According to DFT (r2SCAN), W2AlSi3 (P4mm) has a density of 9.61 g/cm³, an energy above competing phases of 11 meV/atom, a cohesive energy of 5.86 eV/atom and a states at Fermi level of 0.32 per eV per atom.
According to DFT (r2SCAN), Cu4SnP10 (R3m) has a density of 4.18 g/cm³, an energy above competing phases of -24 meV/atom and a cohesive energy of 3.69 eV/atom.
According to DFT (r2SCAN), LaPt2Si2 (P4/nmm) has a density of 10.62 g/cm³, an energy above competing phases of -83 meV/atom, a cohesive energy of 6.11 eV/atom and a states at Fermi level of 0.49 per eV per atom.
At the r²SCAN0 level, Sr23Ca9O32 (P4/mmm) shows a density of 4.65 g/cm³.